Simulation summary

parallel bilayer of CdI2-type ZnCl2 on HfS2 midway between AbC AbC and AbC BcA stacking, sites lettered from the bottom, anions in capitals, strained to a common lattice | HSE06-D3(BJ) on r2SCAN+rVV10 geometries (remark: not checked against measurements; sensitive to the layer spacing, which this method didn't relax) | E_rel (reference: AbC AbC stacking) 19.72 meV per unit cell
a parallel bilayer of CdCl2 in AbC CaB stacking, sites lettered from the bottom, anions in capitals | HSE06-D3(BJ) on r2SCAN+rVV10 geometries (remark: not checked against measurements; sensitive to the layer spacing, which this method didn't relax) | E_rel (reference: AbC AbC stacking) 67.68 meV per unit cell
HfSSe/ZrS2 stack with the upper layer slid 5/6 of the long diagonal away from AbC CaB stacking, HfSSe uppermost in S-Hf-Se order from the bottom, sites lettered from the bottom, anions in capitals, strained to a common lattice, AbC AbC is at 1/3 | r2SCAN+rVV10 (remark: not checked against measurements) | E_rel (reference: AbC AbC stacking) 50.54 meV per unit cell | interlayer spacing d (between the facing atomic planes) 3.372 angstrom | ΔV (top vacuum − bottom vacuum) -23.2 mV